DFT results

NiAl (Pm-3m), randomly placed Nb atoms on Al sites, 6.1 per 100 lattice sites, or 12% of the Al sites, begun with parallel moments
functional: DFT-PBEsol
shortest Nb–Nb distance: 2.63 Å
closest Nb···Al contact: 2.80 Å
closest Nb···Ni contact: 2.46 Å
shortest Al–Al distance: 2.79 Å
closest Al···Ni contact: 2.35 Å
shortest Ni–Ni distance: 2.62 Å